First-principles data

melt-quenched amorphous InGaZnO₄ (quench rate 3 K/ps), O atom (bonded to 2 Ga and 2 Zn; 3.62 Å from the defect) at interstitial H (charge +1; as a hydroxyl; nearest metals Zn at 2.4 Å, In at 2.7 Å, Zn at 2.9 Å, Ga at 3.0 Å and Zn at 3.0 Å); DFT (r2SCAN) (remark: not checked against measurements; a learned potential made the glass; includes a lasting rearrangement of the glass; without the cell's charged background, about 0.2 eV higher per unit of positive charge; with the core hole its sign may differ); initial-state chemical shift of the O 1s binding energy from its mean in the defect-free film 0.64 eV; defect-induced initial-state shift in the O 1s binding energy of the same atom -0.08 eV